First-principles data

Crystal; Symmetry; Case; Method; Remark; Result
L12 Pt3Al; -; -0.75% uniaxial strain parallel to [111]; mBEEF; -; volume 14.1 Å3/atom
Na6O2S; No. 162; -; PBEsol; doubtful; low-frequency dielectric constant 7.7
Nb2CuCS2; No. 156; under an applied pressure of 2.5 GPa; r2SCAN; -; "a-axis length 3.343 Å; lattice parameter c 8.971 Å; mass density 6.226 g/cm3; average distance from each atom to its closest neighbor 2.217 Å; minimum distance from C to its nearest neighbors 2.219 Å; longest C–neighbour distance in the first coordination sphere 2.239 Å"
Al4NPAs2; P-42m; +2% biaxial strain in the (001) plane; r2SCAN; -; "ΔE vs. the undeformed cell 6.937 meV atom⁻¹; average in-plane stress (tensile positive) 2.952 GPa"